* low cristobalite (SiO2), applied [001]–[110] shear of +1.5%: rMS-RPBEl hole conductivity effective mass (directional harmonic mean) 1.661 mₑ, E_strain 0.822 meV per atom, shearing stress (τ) 1.159 GPa
* monoclinic HfO2 (space group P21/c), +4.5% shear strain between [010] and [001]: DFT-PBEsol (remark: doubtful) hole conductivity effective mass (directional harmonic mean) 2.728 mₑ
* Pb3Nb2O8 (space group R-3m), on the lattice of Ba3Nb2O8: MS2 (remark: doubtful) hole conductivity effective mass (directional harmonic mean) 2.997 mₑ
* thiogallate-type Al2CdSe4: DFT (LDA) hole conductivity effective mass (directional harmonic mean) 0.369 mₑ
* MnCuNaSe2 (space group Cm), (001) biaxial strain, ε = +1.6%: DFT-r2SCAN (remark: doubtful) hole conductivity effective mass (directional harmonic mean) 0.457 mₑ
* AlGa7Se5S3 (space group P3m1), applied [1-100]–[11-20] shear of +2.25%: rev-vdW-DF2 hole conductivity effective mass (directional harmonic mean) 0.300 mₑ, E_strain 1.367 meV per atom, shearing stress (τ) 0.815 GPa
* CuAs2O4 (space group P4_2/mbc), (110) biaxial strain, ε = -1.5%: r2SCAN+D3(BJ) hole conductivity effective mass (directional harmonic mean) 2.576 mₑ, largest on-site spin moment 0.675 μ_B, E_strain 3.359 meV per atom, mean biaxial stress (tension positive) -2.231 GPa
* Bi4SSe3Te2 (space group R3m): r2SCAN+D3(BJ) hole conductivity effective mass (directional harmonic mean) 0.464 mₑ
* C22H15F2O6P (space group P1): rVV10 (remark: doubtful) hole conductivity effective mass (directional harmonic mean) 2.702 mₑ
* BaGeBr6 (space group Fm-3m): SOGGA (remark: doubtful) hole conductivity effective mass (directional harmonic mean) 1.921 mₑ
* In2Si2O7 (space group Fd-3m), P = 5 GPa: DFT-PBEsol hole conductivity effective mass (directional harmonic mean) 1.576 mₑ
* Ba2MgMoO6 (space group Fm-3m): LAK (remark: doubtful) hole conductivity effective mass (directional harmonic mean) 1.808 mₑ